When a lead-on-platinum substitution (Pb_Pt) (next to 6 Bi) in Bi₃Pt₂Te (P3̄, no. 147) (substitution level 1/12) is calculated with GGA-PBEsol, the near-Fermi-level density of states (DOS, window half-width ≈ 0.4 eV) is 0.458 states/eV per atom.
We ran r2SCAN meta-GGA on Hf5NbPd4Al6 (Amm2) and found that its heat of formation is -0.51 eV atom⁻¹.
When Ag₄Cd₂GeS₈Sn (Pm, no. 6) is calculated with PET-OMAD-S (machine-learned potential), the transverse acoustic velocity vT in polycrystalline form is 1.760 km/s and the ΘD (elastic) is 208.0 K.
When the (110) surface of CdSe₅Sn₄ (I4/m, no. 87) (d_slab = 13.2 Å) is calculated with HSE06 hybrid DFT, the CBM depth below vacuum is 3.55 eV.
When SnPb4Si (Cm) is calculated with HSE06 hybrid DFT, the calculated E_gap is 0.00 eV.
When the (101̄0) surface of BP₂Ru₃Sc₃ (P6̄2m, no. 189) (d_slab = 5.6 Å) is calculated with HSE06 hybrid DFT, the near-Fermi-level density of states (DOS, window half-width ≈ 0.2 eV) is 0.451 states/eV per atom.
When a neutral selenium vacancy (V_Se) (site 2 of 2) in AgO₅Se₂ (P1̄, no. 2) (supercell size: 32 atoms) is calculated with sX-LDA (remark: doubtful: the cells may be in different spin or electronic states, so their differences needn't come from the stated change), the calculated largest energy gap near the Fermi level is 1.486 eV and the calculated gap between the highest occupied and lowest unoccupied levels is 0.779 eV.
When La substituting for Sr in Sr2PtNiO6 (R-3) (1 in 6) is calculated with HSE06 hybrid DFT (remark: doubtful: it includes the strain energy of another functional's geometry), the substitutional energy is -4.48 eV.
When V substituting for Nb in Ti2NbZn (P4/mmm) (1 in 8) is calculated with GGA-PBEsol, the substitutional energy is 0.28 eV.
We ran GGA-PBEsol on a neutral silver vacancy (V_Ag) in AgAlAu₂ (P4/mmm, no. 123) (32-atom supercell, referenced to the pure elements) and found that its formation energy is 0.82 eV.
When Mg₃Se₃TeZn (Pm, no. 6) is calculated with DSH, the calculated E_gap is 3.38 eV.
When a tellurium-on-sulfur substitution (Te_S) in 2H-zinc sulfide (12.5% Te doping) is calculated with r2SCAN meta-GGA, the calculated largest energy gap near the Fermi level is 2.092 eV and the calculated gap between the highest occupied and lowest unoccupied levels is 2.092 eV. In experiments on undoped ZnS (2H, P63mc), the band gap is 3.91 eV (2 K, gap at Gamma).
When the (112̄0) surface of AsC₂Hf₄Te (P6̄m2, no. 187) (d_slab = 8.6 Å) is calculated with rev-vdW-DF2, the E_vac − EF is 4.19 eV.
We ran GGA-PBEsol on the (110) surface of La₂Ni₂O₅ (P4₂/m, no. 84) (d_slab = 9.3 Å) and found that its CBM depth below vacuum is 2.10 eV.
We ran GGA-PBEsol on Cr2Pd2C (R-3m) and found that its heat of formation is -0.12 eV atom⁻¹.
When Tl3InCu2Cl4Br4 (Amm2) is calculated with PET-OMAD-S (machine-learned potential), the heat of formation is -0.73 eV atom⁻¹.